Simulation summary

compound; symmetry; case; theory; valence band maximum below the vacuum level [eV]
In2AlAs2Sb; Cm; (010) surface, 10.8 Å film; LDA; 4.98